1. Nb5Ta (space group P-62m): hybrid DFT (HSE06) DOS within ~0.2 eV of EF 1.071 states/eV per atom
2. Co4Ga3Ge (space group R-3m), on the lattice of Co4Ga3Sn: DFT (r2SCAN) ⟨dNN⟩ 2.503 Å, mean distance d_avg of the 8 nearest atoms from the Ge site 2.507 Å